{"compound": "CsPrHgTe3", "space_group": "Cmcm", "method": "hybrid DFT (HSE06)", "remark": "4f levels left out", "calculated band gap [eV]": 1.70}
{"compound": "Sc2GeSe4", "space_group": "Fd-3m", "method": "HSEsol", "volume [Å³ per atom]": 25.1}
{"compound": "wurtzite-derived Zn3MoN4", "method": "derived from a search for surface states (r²SCAN)", "remark": "may differ on a face or cut of like energy", "share of the crystal's semilocal gap that the face keeps [%]": 93}
{"compound": "Rb2CaF4", "space_group": "I4/mmm", "method": "DFT (r2SCAN)", "volume [Å³ per atom]": 19.6}
{"compound": "CdSiAsP", "space_group": "I212121", "method": "DD-r²SCANH with spin-orbit coupling", "calculated band gap [eV]": 1.91}
{"compound": "orthorhombic LaIr2Ga3", "space_group": "Cmcm", "method": "DFT (r2SCAN)", "volume [Å³ per atom]": 18.3}
{"compound": "orthorhombic RbCdCl3 (0 1 1)", "space_group": "Pnma", "method": "r²SCAN+rVV10", "surface energy [J/m²]": 0.34}
{"compound": "rhombohedral BiSbSi2Te6", "space_group": "R3", "system": "orbitals: Bi Sb Si Te", "method": "r²SCAN+rVV10", "calculated excess of a free layer's least direct gap over its band gap [eV]": 0.26, "depth of a free layer's highest filled level below the vacuum's [eV]": 5.28, "step in the vacuum level across a free layer [eV]": 0.00, "calculated excess of a free layer's band gap over the crystal's [eV]": 0.64, "net moment of a free layer [μB per nm²]": 0}
{"compound": "tetragonal In2AlSb3", "space_group": "I-4m2", "method": "the study of doping limits (r²SCAN+rVV10, against HSE06's band edges)", "n-type doping limit below the conduction-band bottom [eV]": -0.30, "p-type doping limit above the valence-band top [eV]": -0.70}
{"compound": "monoclinic Ti4Ta2C5", "space_group": "C2/m", "system": "point defect Si(i)", "method": "DFT (r2SCAN)", "binding energy of one added Si atom [eV]": -2.57, "volume that one added Si atom takes up [Å³]": 12.7, "change of the cell's net moment with one Si atom added [μB]": 0.00}
{"compound": "Pd4Te3Br4", "space_group": "P-1", "method": "r²SCAN+rVV10", "net moment [μB per atom]": 0.00}
{"compound": "perovskite CaCrO3", "method": "DFT (r2SCAN)", "density [g/cm³]": 4.45, "energy above competing phases [meV/atom]": 33, "cohesive energy [eV/atom]": 5.50}
{"compound": "BaCu2Ga", "space_group": "R-3m", "method": "DFT (r2SCAN)", "energy of formation [eV per atom]": -0.25}
{"compound": "tetragonal LiRh4Al3", "space_group": "I4/mmm", "method": "DFT (r2SCAN)", "net moment [μB per atom]": 0.00}
{"compound": "cubic HfVF6", "space_group": "Fm-3m", "method": "DFT (r2SCAN)", "largest atomic moment [μB]": 2.25, "magnetisation [T]": 0.00, "lead of parallel spins over the best other order [meV per magnetic atom]": -4}
{"compound": "Zr8In", "space_group": "Cmcm", "method": "r²SCAN+rVV10", "remark": "46% if the elements aren't told apart", "share of the equilibrium shape on its main form of face [%]": 27}